formula & symmetry & system & theory & remark & ΔH$_{f}$ [eV per atom] \\
\hline
Mn$_{2}$FeNi & I-4m2 & - & HSE06 & doubtful: it includes the strain energy of another functional's geometry & 0.68 \\
Mg2Rh3Ge2 & R-3m & - & OFR2 & doubtful: it includes the strain energy of another functional's geometry & -0.53 \\
In$_{3}$Ga$_{4}$Ge$_{2}$ & P-62m & - & optB88-vdW & doubtful: it includes the strain energy of another functional's geometry & 0.08 \\
Hf$_{4}$S$_{7}$Se & Cm & two-dimensional (2D) nanosheet, thickness 1 layer & r²SCAN+D3(BJ) & - & -1.77 \\
HgSb2 & I41/amd & - & HSE06 & doubtful: it includes the strain energy of another functional's geometry & 0.12 \\
LiAgMn$_{2}$Zr$_{2}$S$_{8}$ & Imm2 & - & HSE06 & not the ground state; doubtful: it includes the strain energy of another functional's geometry & -1.18 \\
CaPdCuGa2 & I-4m2 & - & PBEsol & - & -0.50 \\
Sn$_{2}$SiGeS$_{4}$Se$_{4}$ & P-1 & - & SevenNet-l3i5 (machine-learned potential) & doubtful: it includes the strain energy of another functional's geometry & -0.26 \\
B$_{3}$AlNP$_{3}$ & Amm2 & - & MACE-MPA-0 (machine-learned potential) & - & -0.42 \\
RuSeTe & P2$_{1}$/c & - & optB86b-vdW & doubtful: it includes the strain energy of another functional's geometry & -0.33 \\
Mg$_{3}$Au$_{2}$In & Pmc2$_{1}$ & - & r2SCAN & - & -0.46 \\
CaPbGeO$_{4}$ & Fdd2 & - & optB86b-vdW & - & -2.16 \\
Mg$_{2}$Pd$_{5}$PtB & I4mm & - & PBEsol & - & -0.62 \\
GeSSe & Pmm2 & - & rVV10 & doubtful: it relaxed to a cell whose proportions differ from the given one's by over 8% & -0.27 \\
NiCu3Al6 & P3m1 & - & PBEsol & - & -0.31 \\
MgVN$_{2}$ & R-3m & - & r²SCAN+D3(BJ)-ATM & doubtful: it includes the strain energy of another functional's geometry & -1.22 \\